- ordered Sn0.125Si0.375Ge0.5 (Amm2, orthorhombic), -2% (001) biaxial strain: GFN1-xTB (tight binding) (remark: without LO-TO splitting) maximum zone-center phonon frequency (no LO-TO splitting) 350 cm^-1
- Ag2F5Li3 (Immm, orthorhombic), +1.6% (001) biaxial strain: PBEsol+D3(BJ) reciprocal of the direction-averaged inverse hole effective mass 2.485 mₑ
- ordered W0.375Mo0.625N (Cm, monoclinic), +2% (001) biaxial strain: PBEsol maximum first-shell W–neighbour separation r_max 2.236 Å, ε_⊥ (normal to the (001) plane) -1.399 %
- ordered MgSe0.25Te0.75 (P-4m2, tetragonal), +0.75% (100) biaxial strain: PBEsol total energy per atom referenced to zero strain 0.627 meV/atom, average in-plane stress (tensile positive) 0.443 GPa
- AsGaInN (Pmm2, orthorhombic): LDA (remark: doubtful: it includes the strain energy of another functional's geometry) formation energy -0.08 eV per atom
- LuAlO3 (LuAP) (R32, rhombohedral): r²SCAN formation energy -3.45 eV per atom
- Al2AsP (P-4m2): MACE-MPA-0 (machine-learned potential) V/N 21.9 Å^3/atom
- LiInW2O8 (lithium indium tungstate) (P2, monoclinic): PBEsol formation energy -2.15 eV per atom
- IrMoO5 (Amm2), -0.8% biaxial strain in the (001) plane: PBEsol maximum first-shell O–neighbour separation r_max 2.063 Å, ε_⊥ (normal to the (001) plane) 0.357 %
- In2HfZrSi2 (P-3m1), at 8 GPa: PBE near-Fermi-level density of states (DOS, window half-width ≈ 0.2 eV) 0.655 states/eV per atom
- LaAlO3 (lanthanum aluminate) (I4/mcm, tetragonal), +1% (001) biaxial strain: PBE0@PBE calculated band gap E_g 6.08 eV [expt.: unstrained LaAlO3 (perovskite, R-3c): band gap 5.6 eV]
- CGe2Si3 (Cm, monoclinic): PBEsol lattice parameter a 15.86 Å, b-axis lattice constant 3.624 Å, cell length c 7.362 Å, volumetric mass density 3.905 g/cm3, mean nearest-neighbor separation 2.110 Å, β angle of the conventional unit cell 103.9 degrees
- hexagonal boron nitride, 1 GPa: rev-vdW-DF2 volume change -2.591 %
- RhCu (Pmma), +2.4% uniaxial strain along [010], other dimensions held: PBEsol net magnetization 0.38 μ_B/atom
- Hf2N4Zr (R3m, rhombohedral): PBE reciprocal of the direction-averaged inverse hole effective mass 0.633 mₑ
- AsGa7P6 (Cm, monoclinic): GFN1-xTB (tight binding) (remark: without LO-TO splitting) maximum zone-center phonon frequency (no LO-TO splitting) 336 cm^-1